## In4P2AsSb (space group P3m1), -3% biaxial strain in the (0001) plane, other dimensions held
r²SCAN results
energy difference ΔE with respect to the unstrained lattice: 23.76 meV/atom
mean in-plane stress σ$_∥$ (positive = tensile): -4.724 GPa

## BaPdCuGa (space group R3m)
GGA-PBEsol results
N(E) within ~0.2 eV of E$_F$: 0.617 states/eV per atom
average Fermi velocity: 4.975 10⁵ m/s
G$_{VRH}$: 21.45 GPa
Young's modulus E in the Hill approximation: 57.24 GPa
c$_{11}$: 117.5 GPa
c$_{12}$: 54.14 GPa

## CN (space group #58), -4.5% equibiaxial strain in (010), other strain components zero
GGA-PBEsol results
calculated energy band gap: 4.16 eV

## Nb3CrRu4 (space group Im-3m)
GGA-PBEsol results
c$_{44}$: 115.4 GPa
highest spin magnetic moment among all atomic sites: 2.915 μ_B
Poisson's ratio (Hill): 0.379
longitudinal sound speed in the polycrystalline material: 5.748 km s⁻¹
v$_t$ (polycrystal): 2.536 km s⁻¹
Debye temperature Θ$_D$ from the average sound velocity: 346.1 K

## In2AlN3 (space group P-3m1), -2.4% biaxial strain in the (0001) plane
SCAN results
calculated direct gap E$_g$,dir: 1.703 eV

## Ga$_2$Hf$_3$Ru$_4$Sc$_3$ (space group #139)
GGA-PBEsol results
atomic volume: 16.8 Å³/atom

## CaMg$_6$Sb$_6$Sr$_2$ (space group #162)
r²SCAN results
directionally averaged hole effective mass (harmonic mean): 0.260 mₑ
highest Γ-point phonon frequency of the simulation cell: 256.1 cm⁻¹
ΔE$_{mix}$ vs. P-3m1 CaMg$_2$Sb$_2$ and P-3m1 SrMg$_2$Sb$_2$: 3.687 meV/atom

## In2Ga3P3As2 (space group R3m), +0.5% biaxial strain in the (11-20) plane
HSE03 results
calculated direct gap E$_g$,dir: 0.682 eV
energy difference ΔE with respect to the unstrained lattice: 0.564 meV/atom
mean in-plane stress σ$_∥$ (positive = tensile): 0.761 GPa

## MoNb (space group #74)
rev-vdW-DF2 results
remark: doubtful: it includes the strain energy of another functional's geometry
formation enthalpy: -0.12 eV atom⁻¹

## MoO$_8$V$_2$ (space group #35), +2% equibiaxial strain in (001)
LDA results
calculated energy band gap: 0.29 eV

## CaCuGe$_2$Ru (space group #119)
PET-OMat-S (machine-learned potential) results
lowest zone-center optical phonon frequency (negative if imaginary): 110.4 cm⁻¹

## CHfN$_3$Zr$_3$ (space group #107)
MACE-MPA-0 (machine-learned potential) results
G$_{VRH}$: 157.0 GPa
Young's modulus E in the Hill approximation: 390.5 GPa
c$_{11}$: 512.9 GPa
c$_{12}$: 129.4 GPa
c$_{13}$: 127.0 GPa
c$_{33}$: 494.1 GPa